* orthorhombic RbKAlF₅ (No. 47), +3% shear, axes [010] and [100]: HSE06+BSE binding energy of the lowest direct exciton 1.751 eV, energy of the lowest bright exciton 7.115 eV, refractive index at 589 nm with excitons 1.427
* orthorhombic ordered CdSe₀.₂₅Te₀.₇₅ (No. 65): r2SCAN meta-GGA density of states within about 0.2 eV of the Fermi level 0.403 states/eV per atom
* tetragonal Cs₂MoF₅ (No. 123): SCAN (remark: not the ground state) net moment 0.38 μB/atom
* orthorhombic CsNa₂Bi (No. 59): rVV10 density of states within about 0.2 eV of the Fermi level 0.158 states/eV per atom
* tetragonal TaNb₂N₃ (No. 123): DFT (PBEsol) volume 12.5 Å³/atom
* tetragonal Ir₂CuZn (No. 99), -1.5% [100] uniaxial strain: MACE-MPA-0 (machine-learned potential) (remark: without LO-TO splitting) top optical phonon 202 cm-1
* Mg3Se2Te (Imm2): WC mean electron mass 0.18 m_e
* trigonal BiAgSeS (No. 156): DFT-LDA (remark: doubtful: the gap is so narrow that the bands may be crossed or inverted) calculated smallest direct gap 0.355 eV
* trigonal BeZn₇S₅Se₃ (No. 156): DFT (PBEsol) static permittivity 9.2
* rhombohedral GaAl₆P₄As₃ (No. 160), biaxial ε∥ = -1%, (112̄0) plane: DFT (PBEsol) lattice constant a 3.903 Å, lattice constant c 66.67 Å, density 3.259 g/cm³, mean distance to the nearest neighbour 2.373 Å, shortest distance from Al to its first shell of neighbours 2.351 Å, longest distance from Al to its first shell of neighbours 2.438 Å
* orthorhombic Nb₂PtAl₃ (No. 65): DFT (PBEsol) lowest optical phonon at the zone centre (negative if imaginary) 68.56 cm⁻¹
* trigonal TiSi₃C₄ (No. 156), +2.4% [0001] uniaxial strain: HSE06 hybrid DFT calculated smallest direct gap 2.046 eV
* tetragonal Cd₄BeS₅ (No. 119): HSE06 hybrid DFT lowest optical phonon at the zone centre (negative if imaginary) 43.54 cm⁻¹
* rhombohedral Li₂TlBiBr₆ (No. 148): DFT (PBEsol) lowest optical phonon at the zone centre (negative if imaginary) 32.33 cm⁻¹, mean electronic relative permittivity 4.187, long-wavelength refractive index (mean over directions) 2.046
* orthorhombic RbAu₂PS₄ (No. 23), in the RbAu₂PSe₄ lattice: HSE06 hybrid DFT calculated smallest direct gap 3.213 eV
* monoclinic ordered Ga₀.₈In₀.₂ (No. 12): BLYP (remark: doubtful: it relaxed to a cell whose proportions differ from the given one's by over 8%) volume 25.7 Å³/atom